Task: estimate the PET-MAD-S 1.6 (machine-learned potential) result for Sc2InAlN4 in #160.
Answer: formation enthalpy -1.40 eV atom⁻¹

Task: estimate the rVV10 result for Al2B4N5P in #8 (at 1 GPa).
Answer: average DOS within approximately ±0.4 eV of the Fermi level 0.091 states/eV per atom